First-principles data

[r2SCAN on r2SCAN+rVV10 geometries] bare monoclinic-phase HfO2 (-111) substrate, surface O atom (bonded to W of the adsorbate; 2.7 Å above the adsorbate-free surface's top heavy atom) beside the adsorbed product of the step WF5* → WF4* + F* (earlier: WF6 dissociates at its bond to F), surface coverage 0.76 nm⁻² (remark: the product may have lower forms; less sure, as electrons probably drifted into a level that the hole pulls down): Bader charge of O with the core hole (hole charge included) = -0.48 e